Computed values

Task: estimate the HSEsol result for La6In2C [Fm-3m].
Answer: D(E) averaged from about 0.4 eV below to about 0.4 eV above E_F 0.768 states/eV per atom